Q: What does PET-MAD-S 1.6+D3(BJ) (machine-learned potential) give for AlAsS2Se2 (space group P-4)?
A: The average volume per atom is 26.8 Å^3/atom.

Q: What does PBEsol0 give for YScIn2Al2N6 (space group P3m1) (1/1 SL)?
A: The theoretical bandgap is 3.23 eV.

Q: What does PET-OMAD-S (machine-learned potential) give for TiWSeS (space group P3m1)?
A: The bulk elastic modulus is 171 GPa.

Q: What does rSCAN give for a sheet of VS2?
A: The net magnetization is 0.33 μB/atom.

Q: What does MACE-MPA-0 (machine-learned potential) give for Nb2Re (space group Fmmm)?
A: The Debye temperature Θ_D from the average sound velocity is 338.4 K.

Q: What does DFT-LDA give for TiFeSn (space group F-43m)?
A: The net magnetization is 0.43 μB/atom.

Task: estimate the DFT (r2SCAN) result for KLaHfTiO6 (space group Pm) (1/1 SL) (remark: doubtful: it includes the strain energy of another functional's geometry).
Answer: enthalpy of formation -3.43 eV atom⁻¹

Task: estimate the DFT (PBE) result for HfZrNbNiSi4 (space group P1) (2/2 SL).
Answer: D(E) averaged from about 0.4 eV below to about 0.4 eV above E_F 0.454 states/eV per atom